DFT results

formula	space group	system	functional	remark	result
bare 2×1-reconstructed diamond(100), dimers symmetric, following fluorine adsorption to 15.8 × 10¹⁴ cm⁻²	-	cell area 1.01 nm²	r²SCAN+rVV10	from a provisional projection; r2SCAN+rVV10's magnetism here may be an artefact	initial-state average ICOHP of the back bonds to C left unbroken, for surface C that gains 1 added F neighbors -12.84 eV; mean ICOHP per intact C–C back bond in the modified surface, surface C carrying 1 added F -10.18 eV
clean (100) surface of Si0.5Ge0.5 with p(2×2) ordering of buckled dimers	-	reaction BCl3 → BCl2* + Cl*, supercell area of 1.22 nm²	HSE06-D3(BJ)//r²SCAN+rVV10	not checked against measurements; one random arrangement of the alloy	energy of the adsorbed products relative to the separated reactants -2.05 eV
amorphous Al2O3/amorphous InGa3Zn2O8 heterostructure	-	O atom (bonded to 3 Al at 1.77 to 1.86 Å; 3.3 Å from the defect's centre; 2.4 Å into the amorphous Al2O3 from the interface) at an O vacancy with added 2 H (charge +2; 0.9 Å into the amorphous InGa3Zn2O8 from the interface) in a stack	HSE	one small model of the interface; includes a wider rearrangement of the stack	q_O (IAO, ground state) -0.89 e
gas-phase reaction Hf(NMe2)3(OtBu) → Hf(NMe2)3 + OtBu	-	-	CCSD(T)//PBE0-D3(BJ)	not checked against measurements	bond dissociation energy at 298 K (as an enthalpy) 529.0 kJ/mol
polar orthorhombic (Pca21) HfO2 with Ta on 12.5% of the cation sites and compensating vacancies on 3.12% of the cation sites	-	stress-free, one quasi-random Hf27Ta4O64 cell, single domain, axis 1 the long one and 3 along the polarization as counted from fluorite	LDA	not checked against measurements	stiffness tensor element c11 407 GPa; stiffness tensor element c22 382 GPa; stiffness tensor element c33 368 GPa; stiffness tensor element c23 124 GPa; stiffness tensor element c13 124 GPa; stiffness tensor element c12 159 GPa
the gas-phase dissociation Ga(NH2)3 → Ga(NH2)2 + NH2	-	-	ωB97M-V//ωB97X-D3(BJ)	not checked against measurements	dissociation energy at 0 K 3.82 eV
gas-phase reaction SbCl3(NMe3) → SbCl3 + NMe3	-	-	a collision-limit estimate on ωB97M-V//PBE0-D3(BJ)	not checked against measurements	upper-limit estimate of log10(k∞ / s⁻¹) at T = 200 °C 11.6; upper-limit estimate of log10(k∞ / s⁻¹) at T = 300 °C 12.7
bond scission in a free BF3(OH2) molecule to form BF3 and H2O	-	-	CCSD(T)//ωB97X-D3(BJ)	not checked against measurements	dissociation energy at 0 K 0.28 eV
asymmetric 12.7° tilt grain boundary about [110], (-6 6 7)/(-7 7 5) in bcc Mo	-	-	GGA-PBEsol	not checked against measurements	grain boundary energy per unit area 1.36 J/m²
reaction MoF6* + SiI3* → MoF5* + SiFI3* on the Si-terminated tetragonal MoSi2(112) surface	-	-	harmonic transition-state theory on optB88-vdW//rev-vdW-DF2	the same calculation in rev-vdW-DF2 missed its lab check on barriers; only an estimate, as no saddle converged; further bonds break past the saddle	log10 of the site-normalized forward rate constant in s⁻¹ at unit coverages, 200 °C -1.1; log10 of the site-normalized forward rate constant in s⁻¹ at unit coverages, 300 °C 1.3; log10 of the site-normalized forward rate constant in s⁻¹ at unit coverages, 400 °C 3.0
Ir	Fm-3m	Cu migration by the vacancy mechanism, on Ir's site, paired with a vacancy of Ir	RPBE on r²SCAN geometries	not checked against measurements	migration barrier in all three dimensions 2.19 eV; highest transition-state energy among the impurity hops, referenced to the ground-state impurity–vacancy complex 0.78 eV; solute–vacancy binding energy (positive = attractive) -0.03 eV
reaction 6 Mo(s) + AlH3(N(CH3)3)(g) → 3 Mo2C(s) + AlN(s) + 6 H2(g)	-	-	rev-vdW-DF2	this method missed its lab check, putting depositions too far uphill	electronic reaction energy ΔEr -3.46 eV; reaction Gibbs energy at 200 °C with all gaseous species at partial pressures of 1 bar -7.13 eV; reaction Gibbs energy at 300 °C with all gaseous species at partial pressures of 1 bar -7.68 eV; reaction Gibbs energy at 400 °C with all gaseous species at partial pressures of 1 bar -8.24 eV
Al	Fm-3m, No. 225	cleavage through a sheet of Mg on Al sites in the (111) plane, Γ_Mg = 3.63 nm⁻² (1 per 4 primitive 2D cells), cell charge q = 0, cleaved between atomic planes spaced by 2.30 Å	r²SCAN	not checked against measurements	relaxed work of separation W_sep (both surfaces combined) 1.707 J/m²
NiSi2	Fm-3m, No. 225	antisite disorder, long-range atomic order 0.74, ordered limit 1, random limit 0	r²SCAN on PBEsol geometries	-	approximate relative contribution of nickel to the PDOS at EF 67 %; approximate relative contribution of silicon to the PDOS at EF 33 %
antipolar orthorhombic (Pbca) ZrO2 doped with 3.12 cat.% Zn, charge-compensated by oxygen vacancies on 1.56% of the O sites	-	fully relaxed Zr31ZnO63 supercell, one special quasi-random structure	r²SCAN+rVV10	not checked against measurements	ΔE vs. Pca2_1 -9.3 meV per formula unit
[Ag(C2O4)(H2O)2]⁻(aq)	-	roughly tetrahedral, singlet, ligand bound by 2 carboxyl O; ligand, in any protonation state: oxalate	ωB97M-V/SMD//B3LYP-D4 with no outer waters	-	highest occupied orbital eigenvalue εH -8.902 eV; LUMO energy (may be a diffuse state) 0.468 eV; solvation energy ΔE_solv in implicit solvent -456.1 kJ/mol; dipole moment μ about the centre of mass 27.42 D